Simulation summary

r2SCAN+SOC run on Nb-Mo-Cu compound Nb5Mo4Cu (P4/mmm, #123), neutral point defect Cu_Mo (8-fold site), pure-element reservoirs, 40-atom supercell (remark: doubtful: it includes the strain energy of another functional's geometry) finished: ΔEf = 0.86 eV
r2SCAN+rVV10+SOC run on ZrTa2C3 (C2/c) (remark: doubtful: it includes the strain energy of another functional's geometry) finished: ΔHf = -0.88 eV atom⁻¹
r²SCAN run on Ru-Ni-Cu-Al compound RuNiCuAl3 (P3m1, #156), neutral point defect V_Ru, pure-element reservoirs, 36-atom supercell finished: ΔEf = 1.24 eV
HSE run on Ti4AlN3 (P63/mmc), Cd substituting for Ti (3-fold site), 12.5% Cd finished: calculated occupied-unoccupied gap = 0.059 eV
HSE run on Au2Ag (Cmcm), neutral Ag vacancy, 36-atom cell finished: density of states within about 0.4 eV of the Fermi energy = 0.231 states/eV per atom
TASK run on Mg3MoN4 (C2/m), (001) surface, 12.1 Å film finished: IP = 4.00 eV
GGA-PBEsol run on Ga2AlNP2 (P3m1, #156) finished: ΔHf = -0.33 eV atom⁻¹
r2SCAN+rVV10+SOC run on W7Ag (Cmmm), (010) surface, 11.1 Å film (remark: doubtful: it includes the strain energy of another functional's geometry) finished: surface energy = 3.47 J/m^2
HSE12+SOC run on SbSeCl (R-3m, #166), freestanding sheet, 1-layer slab (remark: doubtful) finished: IP = 7.18 eV
GGA-PBEsol run on La-Y-Ag-Zn compound LaYAgZn (F-43m, #216) (remark: without LO-TO splitting) finished: ω_max(Γ) = 128 cm-1
r2SCAN+D3(BJ)-ATM run on Y-Sc-Ag compound YScAg4 (Cmmm, #65), neutral point defect Sc_Ag (next to 5 Ag, 3 Sc and 2 Y), 36-atom supercell finished: density of states within about 0.4 eV of the Fermi energy = 0.494 states/eV per atom
HSE run on L12 MnPt3, point defect Sb_Pt, 1 of 24 replaced finished: density of states within about 0.4 eV of the Fermi energy = 0.435 states/eV per atom, degree of spin polarisation around EF = 6.19 %, max. atomic spin moment ms = 4.377 μ_B
HSE run on BaCuPS4 (I-4, #82) finished: calculated largest gap near EF = 3.244 eV, calculated occupied-unoccupied gap = 3.244 eV
HSE run on YScTa2Ir4SbP3 (Pm, #6) finished: average distance d_avg from Sb to the 4 nearest atoms = 2.723 Å, average distance d_avg from P to the 4 nearest atoms = 2.591 Å
GGA-PBEsol run on NbIr3 (Pm-3m), Fe substituting for Nb, 1 in 8 finished: density of states within about 0.4 eV of the Fermi energy = 0.532 states/eV per atom, degree of spin polarisation around EF = 6.92 %, total spin magnetic moment of the cell = 4.152 μ_B, max. atomic spin moment ms = 3.172 μ_B
r²SCAN run on Mo-Co-Al compound Mo3Co3Al2 (R32, #155), (10-10) facet, 8.0 Å slab finished: electron work function = 4.49 eV